Calculated properties

Crystal  Symmetry  Functional  Remark  E$_f$ [eV atom⁻¹]
Sc$_2$ZrAlC  P4/mmm, no. 123  MS1  -  -0.62
FrRbS$_4$  C2/m, no. 12  HSE  doubtful: it includes the strain energy of another functional's geometry  -0.50
MgNbRuIr  F$\bar{4}$3m, no. 216  TPSS  -  -0.41
In$_3$AlP$_3$As  Pmm2, no. 25  vdW-DF3-opt1  -  -0.29
AlCrH6  R-3, rhombohedral  RPA@PBEsol  doubtful: it includes the strain energy of another functional's geometry  0.14
Zr$_2$TiS$_3$Se$_3$  P3m1, no. 156  rVV10  -  -1.41
LuTi$_2$Ga$_4$  I4/mmm, no. 139  HSE  -  -0.58
Ti3S4Se2  P3m1  r²SCAN+rVV10  -  -1.50
InGa$_3$S$_4$Te$_2$  P1, no. 1  GGA-PBEsol  -  -0.50
Sr$_3$Ga$_2$S$_6$  I4/mmm, no. 139  r²SCAN  -  -1.60
HfNiPtPd  Pmmm, no. 47  r²SCAN  -  -0.84
Sc$_2$AlN$_3$  Immm, no. 71  r²SCAN  -  -1.86